First-principles data

molybdenum (110) (clean starting surface, added fluorine coverage 3.6 nm⁻²), recoil ejection of Mo from the surface, kick along the outward normal to the Mo atom, which has 10 Mo-Mo and 1 Mo-F bonds to the surface and lies 1.43 Å below the highest atom, 0.84 nm² cell at 0 K | r²SCAN molecular dynamics (remark: not checked against measurements) | estimated outward translational energy of the desorbed Mo atom after a recoil of 8.331 eV: 0.21 eV | estimated outward translational energy of the desorbed Mo atom after a recoil of 8.789 eV: 0.64 eV | estimated outward translational energy of the desorbed Mo atom after a recoil of 10.35 eV: 2.16 eV